## amorphous SiO2 with 4.1 OH per nm², 1,3-diisopropylimidazol-2-ylidene adsorbed, 1.45 nm² cell
transition-state theory on HSE06-D3(BJ)//r2SCAN+rVV10 results
remark: not checked against measurements; one patch of a glass that a learned potential made; the slab has a lower form
molecular desorption activation energy from the local Arrhenius slope at 250 °C: 1.58 eV
decadic logarithm of the molecular desorption rate constant in s⁻¹ at 150 °C: -0.5
decadic logarithm of the molecular desorption rate constant in s⁻¹ at 250 °C: 3.1
decadic logarithm of the molecular desorption rate constant in s⁻¹ at 350 °C: 5.5
decadic logarithm of the molecular desorption rate constant in s⁻¹ at 450 °C: 7.3